DFT results

1. t-ZrO₂:La (P42/nmc) with 12.5% La on the cation sublattice and 3.12% charge-compensating V_O on the O sublattice, epitaxially strained to the (111) plane of the polar phase at +2% biaxial strain, in its own lowest-energy orientation, single Zr₂₈La₄O₆₂ SQS: GGA-PBEsol (remark: the same calculation in r2SCAN+rVV10 missed its lab check; the tetragonal cell is distorted, and is tetragonal only on average) ΔE relative to the m-phase film -52.3 meV per formula unit
2. polar Pca2₁ phase of Hf₀.₅Zr₀.₅O₂ with 12.5 cat.% La and compensating vacancies on 3.12% of O sites, epitaxially strained to the (001) plane of the polar phase at -2% biaxial strain, in its own lowest-energy orientation, single Hf₁₄Zr₁₄La₄O₆₂ SQS: GGA-PBEsol (remark: not checked against measurements) ΔE relative to the m-phase film -23.1 meV per formula unit